Calculated properties

compound & system & functional & remark & stable charge with the Fermi level at the VBM of amorphous Al2O3 [e] & stable charge with the Fermi level at the CBM of amorphous Al2O3 [e] \\
\hline
an O vacancy with added H near the interface of amorphous Al2O3 on amorphous SiO2 & 1.7 Å into the amorphous SiO2 from interface 1 & TASK & one site in one model; shallow levels aren't counted; the passivant doesn't stay bonded at the defect & 3 & -1 \\